[r²SCAN] cubic BN (F-43m) with Ge/(Ge+N) = 3.12% (2.7×10²¹ cm⁻³), periodic array of neutral dopants, at the undoped r2SCAN lattice, site symmetry 3m, no spin-orbit coupling (remark: not checked against measurements; another form is close in energy, and other methods may prefer it): calculated center energy of the second-lowest minority-spin in-gap band relative to E_v = 2.99 eV, calculated E_min − E_VBM of the second-lowest minority-spin in-gap impurity band = 2.70 eV, calculated top of the second-lowest minority-spin impurity band in the band gap, measured from the valence-band maximum = 3.27 eV, filling of the second-lowest minority-spin impurity band in the gap = 0.0 %, localization on Ge of the next-to-lowest minority-spin impurity band in the gap = 36 %, site-projected weight on the neighbors of Ge (second in-gap impurity band from the bottom, minority spin) = 28 %
[TASK on r²SCAN geometries] 3C-SiC (space group F-43m) doped with 3.0×10²¹ cm⁻³ In occupying 6.25% of the C sites, periodic array of neutral dopants, at the undoped r2SCAN lattice, no spin-orbit coupling (remark: not checked against measurements; the valence band edge is ill-defined): calculated center energy of the second-lowest minority-spin in-gap band relative to E_v = 1.73 eV, calculated E_min − E_VBM of the second-lowest minority-spin in-gap impurity band = 1.27 eV, calculated top of the second-lowest minority-spin impurity band in the band gap, measured from the valence-band maximum = 2.17 eV, filling of the second-lowest minority-spin impurity band in the gap = 62 %, localization on In of the next-to-lowest minority-spin impurity band in the gap = 32 %, site-projected weight on the neighbors of In (second in-gap impurity band from the bottom, minority spin) = 24 %
[LAK on r²SCAN geometries] 4H-SiC:In (P63mc, 0.781% of C sites, [In] = 3.8×10²⁰ cm⁻³), periodic array of neutral dopants, site beside 4 Si (hexagonal), at the undoped r2SCAN lattice, site symmetry 3m, no spin-orbit coupling (remark: not checked against measurements; another form is close in energy, and other methods may prefer it): calculated center energy of the second-lowest minority-spin in-gap band relative to E_v = 1.79 eV, calculated E_min − E_VBM of the second-lowest minority-spin in-gap impurity band = 1.60 eV, calculated top of the second-lowest minority-spin impurity band in the band gap, measured from the valence-band maximum = 2.00 eV, filling of the second-lowest minority-spin impurity band in the gap = 50 %, localization on In of the next-to-lowest minority-spin impurity band in the gap = 32 %, site-projected weight on the neighbors of In (second in-gap impurity band from the bottom, minority spin) = 27 %